Computed values

At the r2SCAN level, CsOs2O6 (Fd-3m) shows a spin moment of Os of 0.65 μB.
According to revPBE, LaOs2 (P63/mmc) has a spin moment of Os of 0.00 μB.